DFT results

1. LaAu2ZnGa in I-4m2: r2SCAN E_f -0.67 eV/atom
2. Fe10CoNi in P-1, #2: SevenNet-0 (machine-learned potential) E_f -0.05 eV/atom
3. Cs2ZnSnTe3Se in Cm, #8: WC (remark: doubtful: it includes the strain energy of another functional's geometry) E_f -0.65 eV/atom
4. CoPtB2 in C2/m: HSE06 E_f 0.03 eV/atom
5. LaNiBi in F-43m: HSE06 (remark: doubtful: it includes the strain energy of another functional's geometry) E_f -0.86 eV/atom
6. CoAg3Cu2 in P3m1, #156: PBEsol E_f 0.21 eV/atom
7. CaMg5La2 in I4/mmm, #139: r2SCAN E_f -0.08 eV/atom
8. Ti2InN MAX phase: r2SCAN E_f -1.22 eV/atom